{"compound": "tetragonal Cr2Rh3", "space_group": "I4/mmm", "method": "TM", "density of states within about 0.2 eV of the Fermi level [states/eV per atom]": 1.039, "spin polarisation near the Fermi level [%]": 36.80, "largest spin moment on one atom [μB]": 2.124}
{"compound": "orthorhombic La4PdPtAl2", "space_group": "Pmm2", "method": "GGA-PBEsol", "density of states within about 0.2 eV of the Fermi level [states/eV per atom]": 1.147}
{"compound": "TiZrS2Se2", "space_group": "P-3m1", "method": "DFT-LDA", "density of states within about 0.2 eV of the Fermi level [states/eV per atom]": 0.248}
{"compound": "Ti4O5", "space_group": "I4/m", "system": "+1% biaxial strain in the (100) plane", "method": "HSE", "density of states within about 0.2 eV of the Fermi level [states/eV per atom]": 0.296, "energy relative to the unstrained cell [meV/atom]": -0.124, "mean in-plane stress, positive in tension [GPa]": 4.194}
{"compound": "Zr2TiAg3", "space_group": "P4/mmm", "system": "on the lattice of Zr2TiZn3", "method": "r²SCAN", "density of states within about 0.2 eV of the Fermi level [states/eV per atom]": 0.616, "spin polarisation near the Fermi level [%]": -5.39, "largest spin moment on one atom [μB]": 0.872}
{"compound": "cubic VPt", "space_group": "Pm-3m", "system": "same cell size and shape as TiPt", "method": "GAM", "density of states within about 0.2 eV of the Fermi level [states/eV per atom]": 1.444, "mean Fermi velocity [10⁵ m/s]": 2.653, "spin polarisation near the Fermi level [%]": 53.55, "largest spin moment on one atom [μB]": 2.127}
{"compound": "delta-AuSn", "method": "r²SCAN", "density of states within about 0.2 eV of the Fermi level [states/eV per atom]": 0.316, "mean Fermi velocity [10⁵ m/s]": 12.05}
{"compound": "rhombohedral MgVF6", "space_group": "R-3", "method": "GAM", "density of states within about 0.2 eV of the Fermi level [states/eV per atom]": 0.921, "spin polarisation near the Fermi level [%]": 100, "largest spin moment on one atom [μB]": 1.042}